CoPt2 (Cmcm), (001) surface, 3.8 Å film; r2SCAN; WF: 5.4 eV
hafnium indium carbide (Hf₂InC) (No. 160), (11-20) surface plane, 6.6 Å film; vdW-DF; WF: 3.1 eV